First-principles data

amorphous 1:1:4 indium-gallium-zinc oxide, Zn atom (bonded to 4 O; to 5 O without the defect; 2.44 Å from the defect) at an O vacancy with one H 3.6 Å away (charge -1; as H on metal; the missing O was bonded to 2 In and 2 Zn; the metals nearest to the vacant site are In at 1.8 Å, In at 2.1 Å, Zn at 2.3 Å, Zn at 2.4 Å and In at 3.5 Å) | r²SCAN (remark: such values missed their lab check; a learned potential made the glass; it may ionize in a larger cell; metals trap two of the electrons, and in HSE06 such forms are almost never as stable as charge +1) | nuclear quadrupole coupling constant C_Q of ⁶⁷Zn 37.2 MHz | η_Q 0.41
Be/Sb co-substituted anatase TiO2 with 1 Be and 2 Sb on the Ti sublattice per 16 f.u., lowest arrangement found, stress-free, space group P1, the ideal anatase cell's axes a ≤ b, single domain at 0 K and fixed strain | r2SCAN+rVV10 with PBEsol's Born charges and ε∞ (remark: this method missed its lab check; the cell is polar, so this may be a frozen ferroelectric's response) | large-signal permittivity along a over ±1 MV/cm 48.6 | induced dipole moment per unit volume along a at 1 MV/cm (stiffer bias polarity) 4.16 μC/cm² | volumetric energy density on charging to 1 MV cm⁻¹ in the dielectrically stiffer sense along a 2.04 J/cm³ | induced dipole moment per unit volume along a at 1 MV/cm (softer bias polarity) 4.26 μC/cm² | energy-storage density W at E = 1 MV/cm (E ∥ a, softer sense) 2.10 J/cm³
cubic (zinc blende) AlN with 18.8 cation% substitutional Be and compensating N vacancies (6.25% of N sites), stress-free, one quasi-random Al39Be9N45 cell | LDA (remark: not checked against measurements) | unit-cell parameter a 4.303 Å
an O vacancy with Mg in place of Hf beside it near the interface of amorphous HfO2 on amorphous SiO2, 0.3 Å into the amorphous HfO2 from interface 1 | TASK (remark: one site in one model; shallow levels aren't counted) | stable charge state at the VBM of amorphous HfO2 0.00 e | q at E_F = E_CBM of amorphous HfO2 -2 e